| crystal | case | functional | remark | result |
|---|---|---|---|---|
| gaseous NiH2 | name: nickel dihydride | r2SCAN-D4//ωB97X-D3(BJ) | not checked against measurements | vertical photodetachment energy of the anion 1.80 eV |
| gaseous Fe(CO)4(OH2) | name: aquatetracarbonyliron | r2SCAN-D4//ωB97X-D3(BJ) | not checked against measurements | vertical detachment energy (VDE) of the anion as a loosely bound fragment complex 3.43 eV |
| gaseous ClCN | name: cyanogen chloride | B2GP-PLYP-D3(BJ)//ωB97X-D3(BJ) | not checked against measurements | vertical photodetachment energy of the anion 3.87 eV |
| gaseous Ti(OMe) | name: methoxotitanium | r2SCAN-D4//ωB97X-D3(BJ) | not checked against measurements | vertical photodetachment energy of the anion 0.60 eV |
| gaseous Mn(CO)4 | name: tetracarbonylmanganese | PBE0-D3(BJ)//ωB97X-D3(BJ) | not checked against measurements; the double hybrid and the other functionals disagree | vertical photodetachment energy of the anion 2.59 eV |
| gaseous RhCl(CO) | name: carbonylchlororhodium | PBE0-D3(BJ)//ωB97X-D3(BJ) | not checked against measurements | vertical photodetachment energy of the anion 2.83 eV |
| gaseous Ta(O)H(OiPr)2 | name: hydridodiisopropoxooxotantalum | PBE0-D3(BJ)//ωB97X-D3(BJ) | not checked against measurements; the ion is at best metastable | vertical photodetachment energy of the anion 0.87 eV |
| gaseous Rh(hfac) | name: (hexafluoroacetylacetonato)rhodium | r2SCAN-D4//ωB97X-D3(BJ) | not checked against measurements | vertical photodetachment energy of the anion 2.07 eV |
| gaseous Hacac | name: acetylacetone (enol) | r2SCAN-D4//ωB97X-D3(BJ) | not checked against measurements; more diffuse functions might bind the anion more; the ion is at best metastable | vertical photodetachment energy of the anion 0.11 eV |
| gaseous VO2Cl | name: chlorodioxovanadium | ωB97M-V//ωB97X-D3(BJ) | not checked against measurements; unsure, as CCSD(T) disagrees; the double hybrid and the other functionals disagree | vertical photodetachment energy of the anion 3.52 eV |
| gaseous Ir(OMe) | name: methoxoiridium | PBE0-D3(BJ)//ωB97X-D3(BJ) | not checked against measurements; a ground state's spin is unsure; not a one-electron transition, so may not be a spectrum's first strong band | vertical photodetachment energy of the anion 1.40 eV |
| gaseous SiMe3I | name: iodotrimethylsilane | r2SCAN-D4//ωB97X-D3(BJ) | not checked against measurements; the ion is at best metastable | vertical detachment energy (VDE) of the anion as a loosely bound fragment complex 2.84 eV |
| gaseous IrCp(CO)(PH3) | name: carbonyl(cyclopentadienyl)(phosphine)iridium | r2SCAN-D4//ωB97X-D3(BJ) | not checked against measurements; the ion is at best metastable | vertical photodetachment energy of the anion 1.09 eV |
| gaseous AlH(OH2) | name: aquahydridoaluminium | PBE0-D3(BJ)//ωB97X-D3(BJ) | not checked against measurements | vertical detachment energy (VDE) of the anion as a loosely bound fragment complex 0.75 eV |
| gaseous GeMe2 | name: dimethylgermanium | CCSD(T)//ωB97X-D3(BJ) | not checked against measurements | vertical photodetachment energy of the anion 0.58 eV |
| gaseous SiI(NMe2)3 | name: tris(dimethylamino)iodosilane | ωB97M-V//ωB97X-D3(BJ) | not checked against measurements; the ion is at best metastable | vertical photodetachment energy of the anion 1.81 eV |
| gaseous ZrF2(OH)2 | name: difluorodihydroxozirconium | CCSD(T)//ωB97X-D3(BJ) | not checked against measurements; the ion is at best metastable | vertical photodetachment energy of the anion 1.19 eV |
| gaseous As(NH2) | name: amidoarsenic | r2SCAN-D4//ωB97X-D3(BJ) | not checked against measurements | vertical photodetachment energy of the anion 0.70 eV |
| gaseous ZrEt | name: ethylzirconium | CCSD(T)//ωB97X-D3(BJ) | not checked against measurements; spin-contaminated | vertical photodetachment energy of the anion 0.74 eV |
| gaseous Zn(OH)(iPr-amd) | name: (N,N'-diisopropylacetamidinato)(hydroxo)zinc | ωB97M-V//ωB97X-D3(BJ) | not checked against measurements; the ion is at best metastable | vertical photodetachment energy of the anion 0.85 eV |
| gaseous Si2H5(NiPr2) | name: (diisopropylamino)disilane | r2SCAN-D4//ωB97X-D3(BJ) | not checked against measurements; the ion is at best metastable | vertical photodetachment energy of the anion 0.53 eV |
| gaseous PhCN | name: benzonitrile | B2GP-PLYP-D3(BJ)//ωB97X-D3(BJ) | not checked against measurements | vertical photodetachment energy of the anion 0.08 eV |
| gaseous Fe(C2H4)(CO)3 | name: tricarbonyl(ethylene)iron | ωB97M-V//ωB97X-D3(BJ) | not checked against measurements; the double hybrid and the other functionals disagree | vertical photodetachment energy of the anion 2.29 eV |
| gaseous Ru(Me-amd) | name: (N,N'-dimethylacetamidinato)ruthenium | ωB97M-V//ωB97X-D3(BJ) | not checked against measurements | vertical photodetachment energy of the anion 0.43 eV |
| gaseous Os(OH)4 | name: tetrahydroxoosmium | r2SCAN-D4//ωB97X-D3(BJ) | not checked against measurements | vertical photodetachment energy of the anion 2.53 eV |
| gaseous CrBr2 | name: chromium dibromide | r2SCAN-D4//ωB97X-D3(BJ) | not checked against measurements; an electronic state is unsure | vertical photodetachment energy of the anion 2.90 eV |
| gaseous Ir(thd) | name: (2,2,6,6-tetramethyl-3,5-heptanedionato)iridium | PBE0-D3(BJ)//ωB97X-D3(BJ) | not checked against measurements; a ground state's spin is unsure; lacks the spin-orbit correction | vertical photodetachment energy of the anion 1.14 eV |
| gaseous SiF3(NHtBu) | name: (tert-butylamino)trifluorosilane | PBE0-D3(BJ)//ωB97X-D3(BJ) | not checked against measurements; the ion is at best metastable | vertical photodetachment energy of the anion 1.86 eV |
| gaseous Fe(CO)3 | name: tricarbonyliron | B2GP-PLYP-D3(BJ)//ωB97X-D3(BJ) | not checked against measurements; a ground state's spin is unsure; spin-contaminated; an electronic state is unsure | vertical photodetachment energy of the anion 2.78 eV |
| gaseous C2F5Br | name: bromopentafluoroethane | ωB97M-V//ωB97X-D3(BJ) | not checked against measurements; spin-contaminated | vertical photodetachment energy of the anion 3.15 eV |
| gaseous GaH(NH3) | name: amminehydridogallium | r2SCAN-D4//ωB97X-D3(BJ) | not checked against measurements; the ion is at best metastable | vertical detachment energy (VDE) of the anion as a loosely bound fragment complex 0.45 eV |
| gaseous RhCl2Br | name: bromodichlororhodium | PBE0-D3(BJ)//ωB97X-D3(BJ) | not checked against measurements; a ground state's spin is unsure; not a one-electron transition, so may not be a spectrum's first strong band | vertical photodetachment energy of the anion 4.51 eV |